Relaxed structures from a DFT study of Ge on Sb's site in Al8SbAs7 (F-43m)

They can include metastable forms and reference structures, such as a clean host or a free molecule. Learned potentials proposed many of the starting structures, and made any amorphous part.

A periodic cell (Al32As28GeSb3, atomic moments summing to 0.5 μB), relaxed in HSE06 with forces of up to 0.13 eV/Å left:
64
Lattice="0 11.485 0 -11.485 0 0 0 0 11.485" pbc="T T T"
As -2.888 2.872 0.01
Sb -5.752 5.74 0.001
As -8.621 8.607 0.014
Al -10.051 1.426 1.387
Al -4.32 1.426 1.436
Al -1.455 4.318 1.428
Al -10.068 7.174 1.438
Al -7.171 10.037 1.432
Al -1.437 10.058 1.423
Al -7.252 4.24 1.487
Al -4.254 7.237 1.489
As -0.035 2.83 2.829
As -8.656 11.457 2.835
As -5.754 2.866 2.869
As -8.626 5.738 2.869
As -2.885 5.741 2.878
As -5.75 8.606 2.879
As -0.014 8.621 2.857
As -2.874 11.481 2.858
Al -7.26 1.489 4.234
Al -10.003 4.229 4.231
Al -1.499 7.245 4.248
Al -4.247 9.993 4.249
Al -1.454 1.415 4.31
Al -4.326 4.309 4.311
Al -7.185 7.168 4.313
Al -10.078 10.039 4.309
As -0.008 -0.001 5.747
As -8.632 2.862 5.74
As -2.884 2.868 5.735
As -5.756 5.738 5.744
Sb -0.014 5.738 5.741
As -8.626 8.611 5.737
Sb -5.754 11.479 5.74
As -2.878 8.614 5.756
Al -10.068 1.429 7.189
Al -4.246 1.493 7.249
Al -1.505 4.241 7.243
Al -7.188 4.306 7.171
Al -4.323 7.172 7.175
Al -7.251 9.99 7.243
Al -1.439 10.058 7.188
Al -10 7.251 7.254
As -2.856 -0.001 8.648
As -5.756 2.872 8.608
As -0.017 2.86 8.625
As -8.624 5.739 8.61
As -2.883 5.747 8.612
As -5.748 8.611 8.614
As -8.634 11.48 8.624
As -0.012 8.646 8.655
Al -7.184 1.425 10.041
Al -4.259 4.25 9.995
Al -10.071 4.308 10.041
Al -7.244 7.234 9.996
Al -1.425 1.462 10.102
Al -1.448 7.175 10.06
Al -4.318 10.048 10.059
Al -10.023 10.077 10.11
As -5.754 0 11.483
As -8.635 2.858 11.461
As -0.009 5.74 11.483
As -2.872 8.621 11.482
Ge -0.066 11.44 11.457

A periodic cell (Al32As28GeSb3, charge -1), relaxed in HSE06:
64
Lattice="0 11.485 0 -11.485 0 0 0 0 11.485" pbc="T T T"
As -8.642 2.848 0.014
Sb -5.748 5.744 0
As -2.85 8.639 0.003
Al -10.105 1.384 1.394
Al -4.302 1.433 1.431
Al -1.435 4.298 1.431
Al -10.057 7.188 1.43
Al -7.191 10.054 1.429
Al -1.384 10.107 1.376
Al -7.249 4.241 1.483
Al -4.242 7.248 1.478
As -0.008 8.64 2.843
As -2.85 11.481 2.844
As -8.635 0.007 2.85
As -11.48 2.854 2.851
As -5.743 2.871 2.869
As -8.619 5.747 2.869
As -2.872 5.743 2.866
As -5.746 8.619 2.866
Al -7.25 1.486 4.241
Al -10.004 4.241 4.243
Al -1.484 7.25 4.235
Al -4.241 10.006 4.236
Al -1.437 1.433 4.296
Al -4.312 4.31 4.308
Al -7.178 7.178 4.307
Al -10.057 10.053 4.296
Sb -5.748 -0.001 5.739
As -0.004 0.001 5.739
As -8.623 2.867 5.749
As -2.874 2.869 5.738
As -5.747 5.742 5.741
Sb -0.007 5.744 5.74
As -8.619 8.615 5.737
As -2.871 8.618 5.742
Al -10.062 1.427 7.194
Al -4.249 1.483 7.244
Al -1.488 4.24 7.244
Al -7.181 4.307 7.177
Al -10.004 7.241 7.243
Al -4.312 7.176 7.174
Al -7.249 10.001 7.244
Al -1.435 10.053 7.186
As -2.856 0.007 8.629
As -0.019 2.847 8.636
As -5.754 2.866 8.618
As -8.623 5.734 8.617
As -2.874 5.746 8.615
As -11.48 8.633 8.63
As -5.743 8.615 8.613
As -8.642 11.47 8.637
Al -4.248 4.24 10
Al -7.25 7.242 9.997
Al -7.199 1.427 10.057
Al -1.4 1.383 10.1
Al -10.062 4.289 10.056
Al -1.436 7.187 10.051
Al -10.106 10.089 10.101
Al -4.302 10.052 10.051
Ge -11.481 0.008 11.476
As -5.744 0.001 11.483
As -2.855 2.854 11.476
As -0.003 5.744 11.483
As -8.634 8.633 11.476

A periodic cell (Al32As28GeSb3, charge +1, atomic moments summing to 1.1 μB), relaxed in DD-RSH-CAM:
64
Lattice="0 11.485 0 -11.485 0 0 0 0 11.485" pbc="T T T"
As -2.851 2.845 0.016
Sb -5.749 5.74 0.002
As -0.006 5.745 0.001
As -8.645 8.638 0.016
As -2.877 8.613 0.008
As -5.742 11.483 0.002
Ge -0.056 11.433 0.052
Al -4.31 1.413 1.44
Al -10.006 1.482 1.418
Al -1.437 4.319 1.433
Al -10.077 7.178 1.44
Al -7.17 10.052 1.431
Al -7.236 4.254 1.489
Al -4.262 7.228 1.494
Al -1.467 10.022 1.464
As -0.022 2.846 2.848
As -8.643 11.466 2.848
As -5.74 2.866 2.861
As -2.878 5.735 2.872
As -8.623 5.75 2.861
As -5.755 8.612 2.872
As -0.013 8.613 2.872
As -2.877 11.476 2.871
Al -7.237 1.503 4.246
Al -9.986 4.253 4.246
Al -1.446 1.413 4.305
Al -4.315 4.308 4.309
Al -7.18 7.173 4.31
Al -1.499 7.228 4.256
Al -10.076 10.044 4.306
Al -4.262 9.99 4.256
As -8.618 2.872 5.742
As -2.868 2.866 5.734
As -5.742 5.745 5.739
Sb -0.008 5.74 5.744
As -8.622 8.621 5.733
As -2.878 8.611 5.748
Sb -5.75 11.481 5.744
As -0.007 11.483 5.738
Al -10.059 1.43 7.16
Al -4.25 1.503 7.232
Al -7.172 4.317 7.168
Al -1.495 4.253 7.231
Al -9.986 7.239 7.232
Al -4.315 7.174 7.177
Al -7.237 9.995 7.231
Al -1.438 10.051 7.163
As -8.614 0.026 8.609
As -11.464 2.874 8.609
As -5.748 2.87 8.613
As -8.619 5.742 8.613
As -2.867 5.749 8.617
As -5.741 8.622 8.617
As -0.024 8.636 8.637
As -2.853 11.465 8.637
Al -1.421 1.481 9.998
Al -4.251 4.252 9.981
Al -7.238 7.239 9.981
Al -10.007 10.068 9.998
Al -7.166 1.43 10.055
Al -10.058 4.322 10.054
Al -1.446 7.178 10.072
Al -4.311 10.043 10.071
As -8.615 2.874 11.46

A periodic cell (Al32As28GeSb3, atomic moments summing to 0.6 μB), relaxed in DD-RSH-CAM with forces of up to 0.16 eV/Å left:
64
Lattice="0 11.485 0 -11.485 0 0 0 0 11.485" pbc="T T T"
As -2.89 2.876 0.009
Sb -5.756 5.739 0.001
As -8.618 8.605 0.013
Al -10.048 1.431 1.393
Al -4.32 1.427 1.437
Al -1.456 4.32 1.429
Al -10.066 7.173 1.439
Al -7.169 10.036 1.433
Al -1.438 10.057 1.425
Al -7.244 4.248 1.482
Al -4.264 7.227 1.482
As -0.036 2.835 2.834
As -8.651 11.456 2.84
As -5.757 2.867 2.87
As -8.626 5.736 2.871
As -2.886 5.744 2.878
As -5.747 8.604 2.88
As -0.014 8.617 2.86
As -2.877 11.481 2.862
Al -7.251 1.484 4.243
Al -10.009 4.239 4.241
Al -1.455 1.416 4.311
Al -4.325 4.309 4.311
Al -7.184 7.169 4.313
Al -1.492 7.236 4.256
Al -10.076 10.037 4.31
Al -4.257 10 4.257
As -0.007 -0.001 5.747
As -8.632 2.862 5.737
As -2.885 2.868 5.738
As -5.755 5.738 5.744
Sb -0.015 5.737 5.74
As -8.626 8.609 5.74
Sb -5.757 11.479 5.739
As -2.879 8.614 5.752
Al -10.066 1.43 7.189
Al -4.257 1.486 7.239
Al -1.497 4.25 7.234
Al -7.188 4.306 7.171
Al -10.007 7.239 7.243
Al -4.322 7.173 7.175
Al -7.242 9.997 7.234
Al -1.439 10.057 7.187
As -5.753 2.873 8.608
As -0.017 2.863 8.622
As -8.623 5.741 8.609
As -2.884 5.744 8.612
As -5.75 8.61 8.613
As -0.013 8.64 8.648
As -8.63 11.48 8.621
As -2.861 11.483 8.641
Al -7.182 1.427 10.04
Al -10.068 4.309 10.04
Al -4.268 4.259 10.002
Al -7.236 7.226 10.003
Al -1.426 1.462 10.099
Al -1.448 7.174 10.059
Al -4.318 10.047 10.058
Al -10.023 10.074 10.106
As -5.754 0 11.482
As -8.632 2.861 11.462
As -0.008 5.74 11.483
As -2.876 8.617 11.483
Ge -0.062 11.443 11.459

A periodic cell (Al32As28GeSb3, charge -1), relaxed in DD-RSH-CAM:
64
Lattice="0 11.485 0 -11.485 0 0 0 0 11.485" pbc="T T T"
As -8.632 2.856 0.009
As -0.003 5.744 -0.001
As -2.859 8.63 0
Al -10.097 1.394 1.4
Al -4.305 1.434 1.433
Al -1.437 4.3 1.432
Al -10.054 7.185 1.434
Al -7.189 10.051 1.432
Al -1.394 10.096 1.388
Al -7.24 4.25 1.478
Al -4.251 7.238 1.475
As -8.629 0.006 2.857
As -2.859 0 2.854
As -5.746 2.872 2.87
As 0 2.86 2.858
As -8.617 5.744 2.871
As -2.874 5.743 2.868
As -5.745 8.615 2.868
As -0.006 8.63 2.854
Al -1.481 7.238 4.245
Al -4.251 10.009 4.245
Al -1.438 1.433 4.301
Al -7.24 1.48 4.25
Al -10.01 4.249 4.25
Al -4.314 4.311 4.308
Al -7.179 7.176 4.308
Al -10.055 10.05 4.298
Sb -5.745 0 5.741
As -0.002 -0.001 5.741
As -8.62 2.869 5.745
As -2.876 2.872 5.739
As -5.746 5.743 5.742
Sb -0.005 5.743 5.74
As -8.618 8.613 5.74
As -2.874 8.616 5.739
Al -10.059 1.43 7.189
Al -4.255 1.48 7.235
Al -1.484 4.249 7.234
Al -7.181 4.308 7.176
Al -10.01 7.233 7.235
Al -4.313 7.176 7.173
Al -7.24 10.005 7.234
Al -1.438 10.052 7.184
As -2.863 0.005 8.624
As -5.751 2.869 8.615
As -0.014 2.857 8.627
As -8.62 5.739 8.614
As -2.876 5.744 8.611
As -5.746 8.613 8.612
As 0.001 8.626 8.624
As -8.632 11.475 8.627
Al -4.255 4.248 10.004
Al -7.241 7.233 10.004
Al -1.438 7.184 10.05
Al -4.305 10.05 10.049
Al -7.195 1.43 10.054
Al -1.406 1.394 10.09
Al -10.059 4.294 10.054
Al -10.096 10.084 10.09
Ge -11.484 0.007 11.477
As -5.746 0 11.484
As -2.863 2.86 11.479
Sb -5.745 5.743 11.483
As -8.629 8.627 11.478
